Ir4Fe3Cr (space group I4/mmm, No. 139)
functional: DFT (r2SCAN)
μ0M: 0.13 T
spin polarization ratio at the Fermi level: 2 %

PtNi6Fe2 (space group C2/m, No. 12)
functional: DFT (r2SCAN)
modulus of the Fe atomic spin moment with SO coupling: 3.15 Bohr magnetons
modulus of the Ni atomic spin moment with SO coupling: 0.78 Bohr magnetons
modulus of the Pt atomic spin moment with SO coupling: 0.35 Bohr magnetons
net μ_spin (SOC): 10.70 μB per formula unit

ordered AuSb0.5As0.5 (space group R-3m, No. 166)
functional: DFT (r2SCAN)
remark: metallic, and in good metals electrons carry most of the heat
K/G: 4.11
longitudinal sound velocity vL: 3.43 km s⁻¹
shear sound velocity: 1.47 km s⁻¹
vm: 1.66 km s⁻¹
Debye temperature: 178 K
amorphous limit of the lattice thermal conductivity: 0.46 W/(m K)

Fe3Co5Ca2Sr6O24 (space group P1, No. 1)
functional: r²SCAN+U
N_4d(EF) of Sr in states/(eV·Sr atom): 0.003
N_3d(EF) of Ca in states/(eV·Ca atom): 0.004
N_3d(EF) of Co in states/(eV·Co atom): 0.12
N_3d(EF) of Fe in states/(eV·Fe atom): 0.10
N_2p(EF) of O in states/(eV·O atom): 0.13